Simulation summary

amorphous In-Ga-Zn-O (In:Ga:Zn = 2:1:1), O atom (bonded to 1 In, 1 Ga and 1 Zn at 1.79 to 2.10 Å), defect-free, quenched sample 7 by r²SCAN (remark: such values missed their lab check; a learned potential made the glass) → quadrupole coupling C_Q of ¹⁷O 5.28 MHz, field-gradient asymmetry η 0.46
amorphous In2O3, O atom (bonded to 3 In; 3.10 Å from the defect) (the higher in coupling of 2 such) at an O vacancy holding one H (charge +1; as H on metal; the missing O was bonded to 3 In; nearest metals In at 2.1 Å, In at 2.3 Å, In at 3.1 Å, In at 3.7 Å and In at 3.9 Å) by r²SCAN (remark: such values missed their lab check; a learned potential made the glass; includes a lasting rearrangement of the glass) → quadrupole coupling C_Q of ¹⁷O 4.36 MHz, field-gradient asymmetry η 0.33
amorphous In-Ga-Zn-O (In:Ga:Zn = 1:3:2), O atom (bonded to 1 In, 2 Ga and 1 Zn at 1.91 to 2.33 Å), defect-free, quenched sample 1 by LAK on r²SCAN geometries (remark: such values missed their lab check; a learned potential made the glass; the sign means little, as η is near 1) → quadrupole coupling C_Q of ¹⁷O 1.81 MHz
a-InGaZnO4 obtained at a quenching rate of 270 K ps⁻¹, O atom (bonded to 2 In and 1 Ga; 3.39 Å from the defect) at interstitial H (charge -1; as a hydroxyl; nearest metals Ga at 2.3 Å, Ga at 2.6 Å, In at 2.9 Å, Ga at 2.9 Å and Zn at 3.0 Å) by HSE06 on r²SCAN geometries (remark: such values missed their lab check; a learned potential made the glass; metals trap two of the electrons, and in HSE06 such forms are almost never as stable as charge +1; includes a lasting rearrangement of the glass) → quadrupole coupling C_Q of ¹⁷O 6.02 MHz
amorphous Ga-Zn oxide (Ga:Zn = 2:1), O atom (bonded to 2 Ga and 1 Zn at 1.86 to 2.04 Å), defect-free, quenched sample 1 by r²SCAN (remark: such values missed their lab check; a learned potential made the glass) → quadrupole coupling C_Q of ¹⁷O 4.11 MHz, field-gradient asymmetry η 0.17
amorphous In-Ga-Zn-O (In:Ga:Zn = 5:1:3), O atom (bonded to 1 In, 1 Ga and 1 Zn; to 1 In, 1 Ga and 2 Zn without the defect; 2.99 Å from the defect) at interstitial H (charge -1; as a hydroxyl; nearest metals Zn at 2.4 Å, Zn at 2.5 Å, In at 2.5 Å, In at 2.9 Å and In at 3.3 Å) by LAK on r²SCAN geometries (remark: such values missed their lab check; a learned potential made the glass; it may ionize in a larger cell; metals trap two of the electrons, and in HSE06 such forms are almost never as stable as charge +1; includes a lasting rearrangement of the glass) → quadrupole coupling C_Q of ¹⁷O 5.48 MHz
amorphous In-Ga-Zn-O (In:Ga:Zn = 3:1:2), O atom (bonded to 3 In; to 2 In and 1 Zn without the defect; 2.41 Å from the defect) at an O vacancy (charge +2; the missing O was bonded to 4 In; nearest metals In at 2.0 Å, In at 2.3 Å, In at 2.4 Å, In at 2.4 Å and Ga at 3.3 Å) by HSE06 on r²SCAN geometries (remark: such values missed their lab check; a learned potential made the glass; includes a lasting rearrangement of the glass) → quadrupole coupling C_Q of ¹⁷O 6.15 MHz
amorphous In-Ga-Zn-O (In:Ga:Zn = 1:1:2), O atom (bonded to 4 Zn at 1.89 to 2.10 Å), defect-free, quenched sample 6 by r²SCAN with semicore states (remark: such values missed their lab check; a learned potential made the glass) → quadrupole coupling C_Q of ¹⁷O -2.13 MHz
amorphous indium-gallium oxide (3:1 In:Ga), O atom (bonded to 1 In and 2 Ga; 3.18 Å from the defect) at an O vacancy (charge 0; the missing O was bonded to 1 In and 2 Ga; nearest metals Ga at 1.6 Å, Ga at 1.9 Å, In at 2.0 Å, Ga at 3.2 Å and In at 3.2 Å) by r²SCAN (remark: such values missed their lab check; a learned potential made the glass) → quadrupole coupling C_Q of ¹⁷O -3.91 MHz, field-gradient asymmetry η 0.64
amorphous Ga-Zn oxide (Ga:Zn = 5:1), O atom (bonded to 4 Ga; 2.78 Å from the defect) at an O vacancy holding one H (charge +1; as H on metal; the missing O was bonded to 2 Ga and 1 Zn; nearest metals Ga at 1.9 Å, Ga at 2.0 Å, Ga at 3.2 Å, Ga at 3.3 Å and Zn at 3.5 Å) by LAK on r²SCAN geometries (remark: such values missed their lab check; a learned potential made the glass) → quadrupole coupling C_Q of ¹⁷O 3.28 MHz
amorphous In-Ga-Zn-O (In:Ga:Zn = 1:3:6), O atom (neighbours Ga at 1.92 Å (which has 4 O), Zn at 2.02 Å (4 O), Zn at 2.02 Å (4 O), Zn at 2.11 Å (4 O); 2.99 Å from the defect) at interstitial H (charge -1; as H on metal; nearest metals Zn at 1.6 Å, Zn at 1.7 Å, Ga at 2.3 Å, Zn at 2.9 Å and Zn at 3.0 Å) by r²SCAN (remark: such values missed their lab check; a learned potential made the glass; usually not the lowest form at this charge) → quadrupole coupling C_Q of ¹⁷O 3.06 MHz, field-gradient asymmetry η 0.84
amorphous In-Ga-Zn oxide (In:Ga:Zn = 4:1:1), O atom (bonded to 2 Ga and 1 Zn; 2.64 Å from the defect) at an O vacancy holding one H (charge +1; as H on metal; the missing O was bonded to 2 In and 2 Ga; nearest metals Ga at 1.8 Å, Ga at 2.0 Å, In at 2.3 Å, In at 2.4 Å and Ga at 3.4 Å) by LAK on r²SCAN geometries (remark: such values missed their lab check; a learned potential made the glass) → quadrupole coupling C_Q of ¹⁷O 3.81 MHz